Calculated properties

* monoclinic Ag2BaSSeSiTe2 [Cm, no. 8]: DFT-PBEsol (remark: doubtful: the cell and its end members may not have kept one structure) formation energy referenced to the Cm phases of BaAg2SiS3Se and BaAg2SiTe3Se 14.61 meV atom⁻¹
* monoclinic ordered HgS0.4Se0.2Te0.4 [C2/m, no. 12]: HISS cell volume per atom 25 Å³/atom